DFT results

Task: estimate the GGA-PBEsol result for cubic Ba2SrCa (F-43m).
Answer: V/N 51.3 Å3/atom